First-principles data

gaseous NiMe2(tmeda)⁻, doublet, in loosely held pieces, anion of: dimethyl(tetramethylethylenediamine)nickel; ωB97X-D3(BJ); Hirshfeld charge of the nickel atom -0.06 e; Hirshfeld spin density on Ni 1.00